According to PBEsol, harmonic, TmCuNiMnO6 in #146 (remark: relaxed again to a c axis 9% longer than its try's) has a PBEsol frequency of the lowest zone-center optical mode (imaginary given as negative) of 105 1/cm, a highest Γ-point phonon frequency without LO-TO splitting (PBEsol) of 655 1/cm, a PBEsol-calculated frequency of the lowest-lying cell-doubling phonon (negative for an unstable mode) of 65 1/cm, a largest imaginary phonon frequency from PBEsol (shown as negative, 0 if none) of 0 1/cm, a maximum phonon frequency (PBEsol) of 680 1/cm and an average phonon wavenumber in GGA-PBEsol of 360 1/cm.

According to DFT (PBEsol), PaN2 in #225 has a computed electronic band gap of 0.00 eV.

According to r2SCAN meta-GGA, NiCuH2 in #166 has a maximum phonon frequency ω_max at the Gamma point (no NAC) of 982 1/cm, a min. optical phonon freq. of 100 1/cm and a H vibrational wavenumber (in phase with its own images) of 741 1/cm.

At the DFT (PBEsol) level, YRhH4 in #63 shows a computed electronic band gap of 0.00 eV.

According to r2SCAN meta-GGA, corundum-type Ga2O3 (temperature: 300) has a LTC in the direction of easiest heat flow at 300 K from the phonon Boltzmann equation at the r2SCAN level of 16.98 W/m-K, a worst-direction phonon thermal conductivity kph at 300 K (Boltzmann transport, r2SCAN) of 14.19 W/m-K, a max/min LTC anisotropy at 300 K (DFT-r2SCAN + BTE) of 1.20, an average lattice thermal conductivity κL at 300 K without isotope scattering (Boltzmann transport equation, r2SCAN) of 15.24 W/m-K, a r2SCAN average phonon linewidth-to-frequency ratio at 300 K of 2.0 % and a relative coherence contribution to the lattice thermal conductivity at 300 K (BTE, r2SCAN) of 4 %.

According to r2SCAN meta-GGA, Ba4Cu7Ge3P13 in R3c has a net spin moment of 0.00 μ_B/atom.

According to r2SCAN+rVV10, α-quartz-type GaAsO4 has a ΔEf of -1.69 eV per atom. Experimentally, it has a formation enthalpy of -240.6 kcal/mol (298 K).

According to r2SCAN+rVV10, LiAu2I3 in #69 has a computed electronic band gap of 1.61 eV.

According to rev-vdW-DF2, LiBiTe2 in #141 has a net spin moment of 0.00 μ_B/atom.

At the r2SCAN meta-GGA level, HAsO2 in Pc shows a density of 3.33 g/cc, an energy relative to the most stable decomposition products of 28 meV atom⁻¹ and a cohesive energy (E_coh) of 3.88 eV per atom.

At the r2SCAN meta-GGA level, ScMo3B6 in #38 shows a net spin moment of 0.00 μ_B/atom.

At the r2SCAN meta-GGA level, NbOCl3 in P-421m shows a ΔEf of -1.93 eV per atom. Measurements on NbOCl3 (P42/mnm) find a formation enthalpy of -879.5 kJ/mol (298 K).